Computed values

* ScHfTaO6 [P42nm], neutral Hf vacancy, supercell of 36 atoms: DFT (r2SCAN) total magnetization of the cell 4 μB, largest on-site spin moment 1.056 μB
* CrTa2NbC4 [R3m], W replacing Nb, substitution level 1/4: DFT (r2SCAN) energy of substitution 1.67 eV
* Rb2SrSnTe4 [I-42m], (001) facet, slab thickness = 15.9 Å: hybrid DFT (HSE06) calculated bandgap 1.80 eV
* ZrNi2Si2 [I4/mmm], Y replacing Zr, substitution level 1/5: DFT (r2SCAN) N(E) within ~0.4 eV of EF 0.575 states/eV per atom
* GdF3 [Pnma], (100) facet, slab thickness = 9.8 Å: DFT (r2SCAN) net spin moment 1.75 Bohr magnetons per atom
* CoTi2Si2 [P4/mbm], (100) facet, slab thickness = 8.8 Å: HSEsol N(E) within ~0.2 eV of EF 0.376 states/eV per atom
* MgIr2In [Fm-3m], (110) facet, slab thickness = 6.7 Å: hybrid DFT (HSE06) N(E) within ~0.2 eV of EF 0.288 states/eV per atom
* MgYCo2Cu2 [Imm2]: DFT (LDA) (remark: doubtful: it includes the strain energy of another functional's geometry) E_f -0.15 eV per atom
* MgCd4Zn3S8 [Cm], neutral Zn-on-Cd antisite (site 3 of 4), supercell of 32 atoms: SCAN0 calculated width of the largest electronic gap close to EF 3.609 eV, calculated E_gap (HOMO-LUMO) 3.609 eV
* La5As4S [I4/mmm], (110) facet, slab thickness = 9.1 Å: hybrid DFT (HSE06) (remark: doubtful: it includes the strain energy of another functional's geometry) surface formation energy 0.61 J m⁻²
* Sc3SeTeS [C2/c]: MS0 N(E) within ~0.4 eV of EF 0.524 states/eV per atom
* epsilon-W2C, (11-20) facet, slab thickness = 5.2 Å: HSEsol N(E) within ~0.2 eV of EF 0.298 states/eV per atom
* TiAl7 [Fm-3m], neutral Ti-on-Al antisite (next to 10 Al and 2 Ti), supercell of 32 atoms: hybrid DFT (HSE06) N(E) within ~0.4 eV of EF 0.462 states/eV per atom
* Ni4Au2Sn7, (001) surface slab, ~8 Å thick, indexed on the ordered crystal's axes, outermost Sn replaced by In: DFT-PBEsol electron work function 4.55 eV
* Sc5Sb4Se [Immm]: MS1 N(E) within ~0.4 eV of EF 0.272 states/eV per atom
* FeZnSnO4 [Imma], Nb substituting for Sn, 1 in 4: DFT-PBEsol N(E) within ~0.4 eV of EF 0.235 states/eV per atom, spin polarisation of the electronic states near the Fermi level -89.35 %, total magnetization of the cell 15.11 μB, largest on-site spin moment 3.430 μB
* TiMoCo6 [Pmm2], neutral Mo-on-Ti antisite, supercell of 32 atoms: DFT-PBEsol avg. 1NN radial relaxation around the defect (+ outward, − inward) -0.009 Å, max. displacement of host atoms 0.019 Å
* Ba2Pd6SiAs [R-3m]: DFT-PBEsol bulk modulus K 100 GPa
* Sc7Te [Cmcm], P replacing Te, substitution level 1/4: hybrid DFT (HSE06) N(E) within ~0.4 eV of EF 0.871 states/eV per atom
* Fr2NaAlCl6 [Fm-3m], Pb replacing Na, substitution level 1/4: BEEF-vdW total magnetization of the cell 0.998 μB, largest on-site spin moment 0.257 μB
* CaRhAsF [P4/nmm], (100) facet, slab thickness = 10.0 Å: hybrid DFT (HSE06) (remark: doubtful: it includes the strain energy of another functional's geometry) surface formation energy 0.74 J m⁻²
* AuCu2Zn [I-4m2], (100) facet, slab thickness = 3.8 Å: optB88-vdW electron work function 4.89 eV
* TaNiAl2 [P4/mmm], (110) facet, slab thickness = 8.0 Å: TASK N(E) within ~0.2 eV of EF 0.403 states/eV per atom
* Zr4GeSi [P4/mcc], neutral Kr interstitial, 24-atom cell, from the pure elements: DFT (r2SCAN) formation energy E_f 9.19 eV
* In2Ga6Se7S [Cm]: r2SCAN+D4 mean atomic volume 25.7 Å3/atom
* Ti2Ir3Pt3 [Pmmm], neutral Ir-on-Pt antisite (next to 6 Ir, 2 Pt and 4 Ti), 32-atom cell, from the pure elements: r2SCAN+SOC (remark: doubtful: it includes the strain energy of another functional's geometry) formation energy E_f 0.01 eV
* MgCd2Hg2Se5 [I-4m2], (100) facet, slab thickness = 6.5 Å: DFT (r2SCAN) electron affinity (EA) 4.26 eV
* Mn2Pt5Zn, (100) surface slab, t_film ≈ 8 Å, surface ∥ parent {110}_cubic: DFT (r2SCAN) calculated bandgap 0.00 eV
* Nb2MoSe4Te2 [P3m1]: DFT (LDA) N(E) within ~0.4 eV of EF 0.673 states/eV per atom
* Ta3Nb2CrC6 [P3m1], Ni substituting for Cr, 1 in 4: AM05 (remark: doubtful) total magnetization of the cell 5.702 μB
* full-Heusler ZrFe2Si, neutral Fe-on-Si antisite, supercell of 32 atoms: AM05 (remark: doubtful: the moment doesn't fit the electron count, so bands are partly filled on this k-mesh) total magnetization of the cell 4.881 μB, largest on-site spin moment 2.929 μB
* Ca2Cu3NiAs4 [P-4m2]: DFT-PBEsol N(E) within ~0.4 eV of EF 0.377 states/eV per atom